Computed values

Calculations on a surface O atom (bonded to Si, and to Hf of the adsorbate; 0.5 Å below the adsorbate-free surface's top heavy atom; one of 2 alike) beside the adsorbed product of the step O-H* + O-HfCl3* → (O)2HfCl2* + HCl (earlier: HfCl4 binds at O-H and loses Cl as HCl) on amorphous SiO2 with 4.1 OH per nm² (coverage 0.69 per nm²) with r2SCAN on r2SCAN+rVV10 geometries (remark: one small patch, and a learned potential made the glass; the surface is metastable, as it has a lower form; the product may have lower forms) yield an atoms-in-molecules (AIM) charge on O in the ground state of -1.41 e, a Bader charge of O with the core hole (hole charge included) of -0.80 e and a spread of the O 1s initial-state shifts across like atoms (highest minus lowest) of 0.12 eV.
Calculations on Al on Hf's site next to C on O's site in HfZrO4 (Pc) (polar orthorhombic phase, Hf and Zr in alternate (001) planes, charge +3, on the O site with 2 Hf at 2.04 to 2.13 Å and 1 Zr at 2.17 Å) with r2SCAN yield a Bader partial charge q on one oxygen atom lying 3.8 Å from the defect center of -1.36 e, a Bader partial charge q on one oxygen atom lying 3.9 Å from the defect center of -1.32 e, a Bader partial charge q on one oxygen atom lying 5.2 Å from the defect center of -1.33 e and a Bader partial charge q on one zirconium atom lying 6.0 Å from the defect center of 2.68 e.
With r2SCAN, we obtain for the C-vacancy pair (C_Al–V_Al) in alpha-Al2O3 (R-3c, rhombohedral) (charge -2, atom: O with 3 Al at 1.76 to 1.85 Å, 2.0 Å from the defect) a QTAIM atomic charge of O in the ground state of -1.64 e and a change in O Bader charge relative to the perfect crystal of 0.03 e.
With r2SCAN, we obtain for an O atom (bonded to 3 Hf at 2.04 to 2.24 Å; 4.7 Å into the monoclinic HfO2(001) from the electrode's outer plane) in a stack of Ti3AlC(001)/m-HfO2(001)/Ti3AlC(001) stack (remark: one small model of the interface; the stack's own moments are left out) an oxygen net charge from Bader partitioning of the ground-state density of -1.35 e and a number of electrons gained by the core-ionized atom in bands within ~1 eV of EF of 0.00.
Calculations on the Li-vacancy pair (Li_Zn–V_O) in InGaZnO4 (P2/m, monoclinic) (row-ordered Ga/Zn, charge state +1, at the O site coordinated by 1 Zn (1.98 Å) and 3 In (2.15–2.17 Å)) with r2SCAN yield a Bader partial charge q on one oxygen atom lying 1.9 Å from the defect center of -1.32 e, a Bader partial charge q on one oxygen atom lying 2.2 Å from the defect center of -1.33 e, a Bader partial charge q on one oxygen atom lying 2.3 Å from the defect center of -1.33 e, a Bader partial charge q on one indium atom lying 2.8 Å from the defect center of 1.89 e, a mean Bader charge per atom for 2 In atoms lying 3.1 Å from the defect center of 1.87 e and a Bader partial charge q on one oxygen atom lying 3.1 Å from the defect center of -1.32 e.
With r2SCAN on r2SCAN+rVV10 geometries, we obtain for a surface O atom (bonded to 3 La, and to Si of the adsorbate; 0.1 Å below the adsorbate-free surface's top heavy atom) beside the adsorbed product of the step O-H* + SiMe3(NMe2) → O-SiMe3* + HNMe2 on hexagonal La2O3(0001) hydroxylated to 10.0 OH groups/nm² (θ = 0.83 nm⁻²) (remark: one of several forms of this termination; the surface is metastable, as it has a lower form; the product may have lower forms; a little less sure, as it converged slowly) a Bader charge of O with the core hole (hole charge included) of -0.91 e.
With r2SCAN on r2SCAN+rVV10 geometries, we obtain for an O atom (in CH3O3S; bonded to S, and to 2 Mo of the surface) of reacted MeSO3H (split into CH3O3S (on Mo) and H (on O)) on O(2×1)/Mo(110) with threefold-hollow adsorption at θ_O = 0.5 (θ = 0.89 nm⁻²) (remark: other products may be lower) an atoms-in-molecules (AIM) charge on O in the ground state of -1.34 e, a Bader charge of O with the core hole (hole charge included) of -0.81 e and a ΔN_Bader of the adsorbate (core-hole state minus ground state, overestimates charge transfer) of 0.35.
Calculations on an O atom (bonded to Mo, and to Al and 2 Ru of the surface) of intact adsorbed MoOCl4 on pristine RuAl(110) (θ = 1.00 nm⁻²) with r2SCAN on r2SCAN+rVV10 geometries (remark: at best metastable, as a reacted form is lower) yield an atoms-in-molecules (AIM) charge on O in the ground state of -1.18 e, a Bader charge of O with the core hole (hole charge included) of -0.80 e and a ΔN_Bader of the adsorbate (core-hole state minus ground state, overestimates charge transfer) of 0.75.
Calculations on the B interstitial in baddeleyite-type HfO2 (defect charge of -1) with r2SCAN yield a Bader partial charge q on one oxygen atom lying 4.4 Å from the defect center of -1.35 e and a Bader partial charge q on one hafnium atom lying 4.7 Å from the defect center of 2.64 e.
Calculations on O on P's site next to a vacancy of In in zinc-blende InP (F-43m) (charge -2, atom: O with 3 In at 2.17 Å, part of the defect) with r2SCAN yield a QTAIM atomic charge of O in the ground state of -1.11 e.
Calculations on a surface O atom (bonded to 3 Ti, and to Mo of the adsorbate; 0.1 Å above the adsorbate-free surface's top heavy atom) beside reacted Mo(NMe2)4 (turned into C8H27MoN4 (with H3 from the slab, on O)) on O-terminated TiN(111) (1 ML of O on the sites of the next N layer, with H on one third of the O atoms) (θ = 1.08 nm⁻²) with r2SCAN on r2SCAN+rVV10 geometries (remark: an idealized termination; other products may be lower) yield an atoms-in-molecules (AIM) charge on O in the ground state of -1.32 e and a Bader charge of O with the core hole (hole charge included) of -0.86 e.
With r2SCAN on r2SCAN+rVV10 geometries, we obtain for an O atom (bonded to H and C, and to Ru of the surface; donating an H bond to O) of intact adsorbed hexafluoroacetylacetone (enol) on Ru(0001) (clean surface) (θ = 0.99 nm⁻²) an atoms-in-molecules (AIM) charge on O in the ground state of -1.16 e, a Bader charge of O with the core hole (hole charge included) of -0.77 e and a ΔN_Bader of the adsorbate (core-hole state minus ground state, overestimates charge transfer) of 0.66.
With r2SCAN, we obtain for the H-H pair (H_i–H_i) in cuprite (Cu2O) (defect charge of 0) a Bader partial charge q on one oxygen atom lying 1.5 Å from the defect center of -1.19 e, a Bader partial charge q on one copper atom lying 1.5 Å from the defect center of 0.34 e, a Bader partial charge q on one copper atom lying 1.7 Å from the defect center of 0.45 e, a Bader partial charge q on one copper atom lying 2.0 Å from the defect center of 0.59 e, a mean Bader charge per atom for 2 Cu atoms lying 3.2 Å from the defect center of 0.54 e and a Bader partial charge q on one copper atom lying 3.3 Å from the defect center of 0.57 e.
With r2SCAN, we obtain for a Hf atom occupying a Ti lattice site in rutile TiO2 (P4_2/mnm, tetragonal) (charge 0, atom: O with 2 Ti at 1.94 to 1.95 Å and 1 Hf at 2.05 Å, 2.1 Å from the defect) a QTAIM atomic charge of O in the ground state of -1.21 e and a change in O Bader charge relative to the perfect crystal of -0.04 e.
Calculations on an O atom (bonded to C, and to 2 W of the surface) of intact adsorbed HCOOH on bare W(110) (coverage 0.88 per nm²) with r2SCAN on r2SCAN+rVV10 geometries yield an atoms-in-molecules (AIM) charge on O in the ground state of -1.17 e, a Bader charge of O with the core hole (hole charge included) of -0.76 e and a ΔN_Bader of the adsorbate (core-hole state minus ground state, overestimates charge transfer) of 0.58.
Calculations on the B-O pair (B_C–O_i) in 4H-SiC (4H polytype, charge +1, on the C site with 4 Si at 1.89 Å, atom: O with 1 B at 1.38 Å and 2 Si at 1.75 to 1.76 Å, part of the defect) with r2SCAN yield a QTAIM atomic charge of O in the ground state of -1.74 e.
Calculations on an O atom (bonded to N, and to Si of the surface) of intact adsorbed N2O on pristine (010) facet of Pnma NiSi (smallest lattice constant b) (θ = 0.89 nm⁻²) with r2SCAN on r2SCAN+rVV10 geometries (remark: the thin slab distorts; the surface is metastable, as it has a lower form; at best metastable, as a reacted form is lower; a bond of the surface opens) yield an atoms-in-molecules (AIM) charge on O in the ground state of -0.97 e, a Bader charge of O with the core hole (hole charge included) of -0.63 e and a ΔN_Bader of the adsorbate (core-hole state minus ground state, overestimates charge transfer) of 0.65.
With r2SCAN, we obtain for an O atom (bonded to 2 Hf at 1.91 to 2.03 Å with an angle of 126°; 4.3 Å into the amorphous HfO2 from the electrode's outer plane) in a stack of TiN(001)/a-HfO2/TiN(001) MIM structure (remark: one small model of the interface; the stack has a lower, rebuilt form) an oxygen net charge from Bader partitioning of the ground-state density of -1.29 e and a number of electrons gained by the core-ionized atom in bands within ~1 eV of EF of 0.00.
With r2SCAN, we obtain for O interstitial at the (111) coherent twin boundary in Rh (Fm-3m, cubic) a Bader charge of O at the lowest-energy site in the fault of -0.87 e, a nearest-neighbor distance of O at the most stable fault site of 1.912 angstrom, a Bader charge of O far from the fault of -0.87 e, a distance between O and its closest neighboring atom, far from the fault of 1.912 angstrom and a relaxation volume Ω_rel in the bulk-like region distant from the fault of 11.8 Å³.
Calculations on a Hf vacancy in zircon-type HfSiO4 (defect charge of -2) with r2SCAN yield a Bader partial charge q on one oxygen atom lying 1.9 Å from the defect center of -0.78 e, a mean Bader charge per atom for 3 O atoms lying 2.2 Å from the defect center of -1.44 e, a Bader partial charge q on one oxygen atom lying 2.3 Å from the defect center of -0.85 e, a Bader partial charge q on one oxygen atom lying 2.4 Å from the defect center of -1.44 e, a Bader partial charge q on one oxygen atom lying 2.5 Å from the defect center of -1.45 e and a Bader partial charge q on one oxygen atom lying 2.6 Å from the defect center of -1.46 e.
With r2SCAN, we obtain for In on Zn's site next to Sn on Zn's site in wurtzite ZnO (P63mc) (charge +1, atom: O with 2 Zn at 1.97 to 1.99 Å, 1 In at 2.12 Å and 1 Sn at 2.20 Å, 2.1 Å from the defect) a QTAIM atomic charge of O in the ground state of -1.27 e and a change in O Bader charge relative to the perfect crystal of 0.00 e.
Calculations on a surface O atom (bonded to 2 Zr, and to Si of the adsorbate; 0.1 Å above the adsorbate-free surface's top heavy atom) beside reacted SiHMe3 (split into C3H9Si (on O) and H (on Zr)) on clean monoclinic ZrO2(-111) slab (θ = 0.75 nm⁻²) with r2SCAN on r2SCAN+rVV10 geometries (remark: other products may be lower) yield an atoms-in-molecules (AIM) charge on O in the ground state of -1.50 e and a Bader charge of O with the core hole (hole charge included) of -0.89 e.
Calculations on an O atom (in C5O5W; bonded to C, and to Co of the surface; O-C 1.22 Å, O-surface Co 2.09 Å) of reacted W(CO)6 (split into C5O5W (on Co) and CO (on Co)) on bare Co(0001) (coverage 1.19 per nm²) with r2SCAN on r2SCAN+rVV10 geometries (remark: other products may be lower) yield an atoms-in-molecules (AIM) charge on O in the ground state of -1.14 e, a Bader charge of O with the core hole (hole charge included) of -0.77 e and a ΔN_Bader of the adsorbate (core-hole state minus ground state, overestimates charge transfer) of 0.90.
Calculations on the N-N pair (N_O–N_O) in monoclinic Ga2O3 (+2 charge state, on the oxygen site with 3 gallium neighbors between 1.84 and 1.94 Å) with r2SCAN yield a mean Bader charge per atom for 2 O atoms lying 3.6 Å from the defect center of -1.30 e.